Task: estimate the HSE06 result for K2Ge3Cl8 (C2/m).
Answer: calculated smallest direct band-gap energy Eg,dir 4.04 eV and calculated band gap with SOC 3.89 eV